Computed values

compound; symmetry; case; theory; result
Pb2MgS3; P-3m1; on the lattice of Pb2CdS3; r2SCAN; "nearest-neighbor distance averaged over all atoms 2.855 Å; average of the 6 shortest interatomic distances from the Mg site 2.739 Å"
V4CN; P-3m1; fixed Ta4CN cell; r2SCAN; "nearest-neighbor distance averaged over all atoms 2.085 Å; average of the 3 shortest interatomic distances from the V site 2.085 Å"
Sc2InN3; I4/mmm; +2.25% (001) biaxial strain, out-of-plane dimension fixed; r2SCAN; "nearest-neighbor distance averaged over all atoms 2.251 Å; shortest Sc nearest-neighbour distance 2.218 Å; longest Sc–X distance (X = first-shell neighbor) 2.330 Å"
B2NP; P-4m2; +2.4% (001) biaxial strain, out-of-plane dimension fixed; PBEsol; "nearest-neighbor distance averaged over all atoms 1.759 Å; shortest N nearest-neighbour distance 1.709 Å; longest N–X distance (X = first-shell neighbor) 1.709 Å"
GeN3Cl; P2_1/m; fixed PbN3Cl cell; PBEsol; "nearest-neighbor distance averaged over all atoms 1.636 Å; average of the 9 shortest interatomic distances from the Ge site 2.850 Å"
BaAs; C2/m; fixed BaP cell; PBEsol; "nearest-neighbor distance averaged over all atoms 2.769 Å; d_avg (As site to first-shell neighbours) 2.446 Å"
CdZn5S4Se2; P3m1; +4.5% shear deformation between [0001] and [11-20]; r2SCAN; "nearest-neighbor distance averaged over all atoms 2.361 Å; shortest S nearest-neighbour distance 2.326 Å; longest S–X distance (X = first-shell neighbor) 2.497 Å"
HfPt2S4Se2; P-3m1; fixed HfSn2S4Se2 cell; r2SCAN+rVV10; "nearest-neighbor distance averaged over all atoms 2.497 Å; average of the 6 shortest interatomic distances from the Pt site 2.473 Å"